Computed values

Calculations on NbRe2Rh5 (Pmmn) with r2SCAN yield a formation energy of -0.38 eV per atom.
With r2SCAN, we obtain for NiGa3O3 (P-3m1) a formation energy of -1.25 eV per atom.
Calculations on Ba3RuO5 (Immm) with r2SCAN yield a calculated energy gap of 0.00 eV.
With r²SCAN+U+rVV10, we obtain for Rb4MnCl6 (R-3c) a volume per atom of 30.4 Å^3/atom.
With r2SCAN, we obtain for V2CrMn4Ga (I4/mmm) a formation energy of -0.21 eV per atom.
Calculations on GaRuNbO6 (P21) with r2SCAN yield a volume per atom of 10.8 Å^3/atom.
With r2SCAN, we obtain for ZrGe3 (I4/mmm) a density ρ of 6.62 g cm⁻³, a formation energy ΔE_cp relative to the most competing phases of 265 meV per atom, an E_coh of 4.54 eV per atom and a Fermi-level density of states of 0.40 per eV per atom.
With r2SCAN, we obtain for Lu3Fe2Si3 (Cmcm) a formation energy of -0.65 eV per atom.